* La4Sc4CO10 (space group C2/m, #12): DFT (r2SCAN) cell volume per atom 14.0 A^3/atom
* CaLaCo4Ge4 (calcium lanthanum cobalt germanide) (space group P4/mmm, #123): DFT (r2SCAN) cell volume per atom 16.8 A^3/atom
* Sr2ZnAl3 intermetallic (space group Cm, #8): DFT (r2SCAN) cell volume per atom 24.6 A^3/atom
* ThW2Si2C (space group P4/mmm, #123): r2SCAN+rVV10 cell volume per atom 15.9 A^3/atom